Calculated properties

1. AgHg2GaS4 (I-42m, no. 121), bands: hse06, direction: fastest, kelvin: 300, field: 100, length: 50, alpha: 0.98: ensemble Monte Carlo (on r²SCAN's valleys corrected by HSE06, with an input set by hand) (remark: with an input chosen by hand) maximum drift velocity of electrons 1.96 10⁷ cm/s, field at which electrons reach 90% of their maximum velocity 26 kV/cm, field at the electrons' peak velocity 33 kV/cm, fall of the electrons' velocity between the field of its maximum and twice that field 30 %, drift velocity of electrons at 100 kV/cm 1.10 10⁷ cm/s, mean energy of electrons at 100 kV/cm 1.206 eV
2. ThTeS(0001) slab (R3m, no. 160): r²SCAN+rVV10 (remark: may be polar) surface energy 0.5 J/m2
3. La2W3O12 (Ia-3d, no. 230): r²SCAN0 electronic permittivity 2.54, lowest optical vibration at Γ 14 cm⁻¹, highest vibration at Γ, with the longitudinal shift 1027 cm⁻¹
4. ZnNiO2 (P4/mmm, no. 123), temperature: 300, grain: 20, mass of: Zn, mass: 58.7: Boltzmann equation in r²SCAN+U, with Zn's mass set to 58.7 (remark: without scattering by spins) lattice thermal conductivity along b at 300 K by the Boltzmann equation in r2SCAN+U, with one element's mass changed 21.38 W/(m K), lattice thermal conductivity along c at 300 K by the Boltzmann equation in r2SCAN+U, with one element's mass changed 19.54 W/(m K), mean lattice thermal conductivity in grains of 20 nm at 300 K by the Boltzmann equation in r2SCAN+U, with one element's mass changed 6.36 W/(m K)
5. ZnGaNOF6(010) slab (Pnma, no. 62): r²SCAN+rVV10 surface energy 0.6 J/m2
6. Cd2Ge2AsP3 (Pc, no. 7): r2SCAN net moment 0.0 μB/atom
7. ErZr2TaRu4 (P4/mmm, no. 123): HSE06 (remark: 4f levels left out) theoretical band gap 0.0 eV
8. Hg2GeTe4 (I-4, no. 82): r²SCAN+rVV10 density 7.17 g/cm³, energy above competing phases -17 meV/atom, cohesive energy 2.35 eV/atom